DFT results

At the r²SCAN level, RhRbCs2F6 in R-3 shows a long-wavelength refractive index (mean over directions) of 1.552 and a birefringence (extraordinary less ordinary index) of 0.000. According to PBEsol, Al4Ga3ScN8 in P3m1 has a long-wavelength refractive index (mean over directions) of 2.324 and a birefringence (extraordinary less ordinary index) of 0.014.